triclinic SbTiNbO6 (P-1), +1% biaxial strain in the (001) plane, other dimensions held by DFT-PBEsol → hole effective mass (harmonic mean over directions) 0.938 m0, E_strained − E_unstrained 1.621 meV/atom, mean in-plane stress σ∥ (positive = tensile) 2.550 GPa
tetragonal Ruddlesden-Popper Hf2Sr3O7, at 3 GPa by DFT-PBEsol → hole effective mass (harmonic mean over directions) 1.336 m0